Compound & Space group & System & Method & Remark & Result \\
\hline
cubic NaLi$_3$Nb$_4$O$_{12}$ & Im$\bar{3}$m & - & AM05 & doubtful: it includes the strain energy of another functional's geometry & E$_f$ -2.40 eV/atom \\
triclinic C$_3$H$_3$N$_7$O$_3$ & P$\bar{1}$ & (100) plane strained biaxially by +0.8% & PET-MAD-S 1.6+D3(BJ) (machine-learned potential) & - & strain energy per atom 0.113 meV atom⁻¹; average in-plane stress (σ$_{xx}$ + σ$_{yy}$)/2 (tensile > 0) 0.198 GPa \\